crystal & case & functional & remark & result \\
\hline
pristine Si(001)(2×1) & band of the C-H stretch of CH bonded to three Si (one mode per cell) at the reacting site after the step AsH3(g) → AsH2* + H* (at the two atoms of one dimer (bare Si and bare C)), 2.4 nm² cell & r²SCAN+rVV10 & the product may have lower forms & average length of the stretching bonds 1.100 Å; Cartesian force constant of the bonded pair projected onto the bond axis 29.7 eV/Å² \\
BAs (F-43m) at 3.12% Zn occupancy of the B site (1.1×10²¹ Zn atoms per cm³) & periodic array of neutral dopants, at the undoped r2SCAN lattice, no spin-orbit coupling & TASK on r²SCAN geometries & not checked against measurements & doping-induced shift of the lowest sublevel of the split valence band edge -1.183 eV; spectral weight of the lowest sublevel of the split valence band edge 11 %; energy of the second-lowest VBM-derived level in the doped crystal relative to the undoped VBM 0.245 eV; spectral weight of the second-lowest sublevel of the split valence band edge 87 % \\
gaseous MoCl(OH) & name: chloro(hydroxo)molybdenum & binary-encounter-Bethe (BEB) theory on G0W0 levels//ωB97X-D3(BJ) & not checked against measurements & total electron impact ionisation cross-section at 70 eV 11.5 Å²; total electron impact ionisation cross-section at 100 eV 11.1 Å²; total electron impact ionisation cross-section at 200 eV 8.87 Å²; total electron impact ionisation cross-section at 500 eV 5.24 Å²; total electron impact ionisation cross-section at 1000 eV 3.18 Å² \\
amorphous 1:2:1 indium-gallium-zinc oxide & O atom (bonded to 2 In, 1 Ga and 1 Zn at 1.99 to 2.29 Å), defect-free, quenched sample 7 & HSE06 on r²SCAN geometries & such values missed their lab check; a learned potential made the glass & electric quadrupole coupling constant C_Q of the O-17 nucleus -2.71 MHz \\
Sn(CH$_3$O)$_3$(CH$_3$) + CH$_3$OH → Sn(CH$_3$O)$_4$ + CH$_4$ (gas-phase protonolysis) & - & transition-state theory with Eckart tunneling on ωB97M-V//ωB97X-D3(BJ) & this method missed its lab check on rates & log10(k$_∞$/cm³ molecule⁻¹ s⁻¹) at 100 °C -31.2; log10(k$_∞$/cm³ molecule⁻¹ s⁻¹) at 200 °C -27.8; log10(k$_∞$/cm³ molecule⁻¹ s⁻¹) at 300 °C -25.5; log10(k$_∞$/cm³ molecule⁻¹ s⁻¹) at 400 °C -23.8 \\
(111) surface of germanium with every outermost atom terminated by a single hydrogen atom & etch step (*Ge)GeH2(OH) + HCl(g) → *GeH + GeH2Cl(OH)(g) (HCl breaking the last Ge-Ge back bond), 1.25 nm² cell & HSE06-D3(BJ)//r²SCAN+rVV10 & not checked against measurements & reactant adsorption energy (negative if bound) -0.42 eV; reaction energy ΔE$_r$ (free reactants → free products) -0.04 eV; ΔE (separated reactants → adsorbed products) -0.36 eV; energy required to desorb the volatile reaction product 0.32 eV \\
the reaction Rh(acac)(CO)2* + O* → Rh(CO)2* + CH3C(O)2CHC(CH3)O* on Rh(100) & acac: acetylacetonate & rev-vdW-DF2 & this method missed its lab check; only an estimate, as no saddle converged & E$_a$ relative to separately adsorbed reactants 2.63 eV \\
polar o-Hf$_{0.75}$Zr$_{0.25}$O$_2$ with 6.25% of the cations replaced by Sr and 3.12% of the O sites left vacant as compensation & stress-free, one quasi-random Hf23Zr7Sr2O62 cell, uniform polarization reversal with oxygen crossing the cation planes, through Pbcm & HSE06 on r²SCAN+rVV10 geometries & - & calculated bandgap (at the transition state) 5.0 eV \\
tausonite (strontium titanate) & Ag-for-Sr substitution & DFT-HSE06 & - & nearest-neighbour Ag–O distance, charge state +3 2.02 Å; Ag off-site displacement, q = +3 0.65 Å; nearest-neighbour Ag–O distance, charge state -1 2.70 Å; Ag off-site displacement, q = -1 0.01 Å \\
the reaction HCOOH* → COOH* + H* on Ru(0001) precovered with 1.3 chd per nm² & 1.59 nm² cell, chd: 1,3-cyclohexadiene & optB88-vdW//rev-vdW-DF2 & the same calculation in rev-vdW-DF2 missed its lab check on clean surfaces' barriers; the search may have missed a lower arrangement of the layer; any barrier to entering the layer is left out & transition-state energy referenced to the vapour-phase reactant -0.55 eV \\
NiCp(NO) adsorbed on Ni/Si-terminated NiSi(111) precovered with 5.2 Cl per nm² & 1.16 nm² cell & rev-vdW-DF2 & the layer rearranges into a higher form than its reference, and a lower one may exist; the search may have missed a lower arrangement of the layer & shortest Ni–Si bond length between adsorbate and surface 2.34 Å; shortest N–Si bond length between adsorbate and surface 1.81 Å; shortest N–Ni bond length between adsorbate and surface 2.12 Å; shortest O–Si bond length between adsorbate and surface 1.75 Å; largest Ni-C bond length inside the adsorbate 2.21 Å; largest C-C bond length inside the adsorbate 1.45 Å \\
bare Mo(110) & C atom (in C4H11NSi; bonded to 3 H and C) of reacted SiH3(NEt2) (split into C4H11NSi (on Mo) and 2 × H (on Mo)), coverage 0.89 per nm² & PBEsol ΔSCF on r²SCAN+rVV10 geometries & its lab check passed, but had no case like this; other products may be lower; the hole is probably overscreened in this small cell; a charge-transfer final state, so the main line may lie higher & C 1s binding energy (referenced to the Fermi level, calibrated to one measured line) 285.57 eV \\